Computed values

[DFT-HSE06] Tl3OCl (P6_3/mmc): calculated energy gap = 2.14 eV
[PBEsol, Reuss's bound at 300 K] LaB2C2 (I4/mcm): PBEsol Reuss bulk modulus K_R at 300 K = 152 GPa
[r2SCAN+rVV10] NaBeSb (P6_3/mmc): calculated Kane parameter E_p for the transition across the lowest direct bandgap = 1.06 eV
[DFT-r2SCAN] AlSbO4 (I4_1md): electron effective mass = 0.34 m0
[PBEsol with the coupling to phonons] HfTi2N3 (Immm): γ = 9.07 mJ/(mol K²)
[DFT-HSE06] BiRhO3 (R3c): calculated E_g (direct) = 2.36 eV
[r2SCAN+rVV10] ZrHg3Cd5 (P31m): total magnetic moment per atom = 0.00 μB per atom
[r2SCAN+rVV10] Cs2K8U5O20 (Pmmn): E_f = -2.86 eV atom⁻¹
[r2SCAN, of the electrons alone, at long wavelengths] Na4ZnP2 (R-3m): birefringence = 0.409, optical index n = 2.236
[DFT-HSE06] BeCN2 (Cmc21): static ε_r = 8.8
[r2SCAN+rVV10] SbS2 (C2/m) (remark: without LO-TO splitting): highest phonon wavenumber at q = 0 (without LO–TO splitting) = 479 cm-1
[DFT-PBEsol] Mg3CuIn2 (P4/mmm): phonon-limited resistivity along the most conductive direction at 300 K = 6.49 uOhm cm, resistivity anisotropy ρ_max/ρ_min = 1.25, phonon-limited electrical resistivity at 77 K from the Ziman formula = 1.42 uOhm cm, relative temperature coefficient of the electron-phonon resistivity, d(ln ρ)/dT, at 300 K = 0.35 % per K, Drude transport lifetime τ_tr at T = 300 K = 9.6 fs, plasma frequency (PBEsol) = 8.58 eV
[r2SCAN+rVV10 with independent particles and HSE06's gap, where absorption reaches 1 per μm] Si3Cl4F6 (P-1): threshold energy hν for an absorption coefficient of 1 per micron = 3.15 eV
[r2SCAN, of the electrons alone, at long wavelengths] ordered Ga0.5Al0.5As (P-4m2): birefringence = 0.014, optical index n = 3.103
[DFT-PBEsol] ZrSiSe (P4/nmm): phonon-limited resistivity along the most conductive direction at 300 K = 15.42 uOhm cm, resistivity anisotropy ρ_max/ρ_min = 3.44, phonon-limited electrical resistivity at 77 K from the Ziman formula = 2.05 uOhm cm, relative temperature coefficient of the electron-phonon resistivity, d(ln ρ)/dT, at 300 K = 0.40 % per K, Drude transport lifetime τ_tr at T = 300 K = 41.1 fs, plasma frequency (PBEsol) = 2.43 eV
[DFT-r2SCAN] CaCo2Ge2 (I4/mmm): density ρ = 6.32 g/cm3, signed distance to the hull of all other phases (positive above) = -54 meV/atom, cohesive energy per atom = 4.26 eV atom⁻¹, N(E_F) = 0.33 per eV per atom
[DFT-r2SCAN] Tl6ZrSi2F18 (P-31m): density ρ = 6.63 g/cm3, signed distance to the hull of all other phases (positive above) = 10 meV/atom, cohesive energy per atom = 4.56 eV atom⁻¹
[DFT-HSE06] CsZnPS4 (I-4): calculated E_g (direct) = 4.22 eV
[DFT-PBEsol] BiSb (Fm-3m), wavelength: 532, thickness: 10: b* value = 0.00, C*_ab = 0.00, solar-weighted absorptance of a planar surface = 2 %, visible light transmittance of a 10 nm thick film = 26 %, bandwidth of hyperbolic dispersion = 0.00 eV
[Boltzmann equation in PET-MAD, on a structure that the potential relaxed and DFT didn't] CuZn3RhO5 (R3m), temperature: 300: proportion of lattice thermal conductivity due to interband phonon tunnelling at 300 K (Boltzmann transport, machine-learned interatomic potential) = 1 %, MLIP-BTE ratio of four-phonon to total scattering for heat-conducting modes at T = 300 K = 12 %, κ-weighted median phonon MFP (MLIP, BTE, 300 K) = 65.9 nm
[DFT-r2SCAN] Na2Zn(OH)4 (P2_1/c): total magnetic moment per atom = 0.00 μB per atom
[DFT-r2SCAN] Mo3Al8 (C2/m): volume per atom = 14.9 Å^3/atom
[PET-MAD, harmonic (on a structure that the potential relaxed and DFT didn't)] MoO3·H2O (Cmc21): frequency of the softest zone-centre optic mode with a machine-learning interatomic potential (negative when imaginary) = -205 cm-1, highest Γ-point phonon frequency without LO-TO splitting (machine-learning potential) = 3642 cm-1, lowest phonon frequency at cell-doubling wavevectors from a machine-learning potential (negative if imaginary) = -217 cm-1, most negative phonon frequency (MLIP, 0 if no imaginary modes) = -217 cm-1, MLIP maximum phonon frequency = 3652 cm-1
[r2SCAN+rVV10] CsLiZnSe2 (I-4m2): static ε_r = 8.9